{"formula": "rock-salt calcium monoselenide", "case": "selenium interstitial", "xc": "r2SCAN+rVV10 with HSE06 band edges", "spectral width of the emission at T = 300 K (e⁻ capture, initial q = +1) [eV]": 0.34}
{"formula": "Sr3ScP3 (strontium scandium phosphide)", "sg": "P21/c", "case": "oxygen atom occupying a phosphorus lattice site, at (0.38, 0.08, 0.66) on a 4e lattice site", "xc": "r2SCAN+rVV10 with HSE06 band edges", "PL FWHM (300 K, hole capture, initial charge 0) [eV]": 0.42}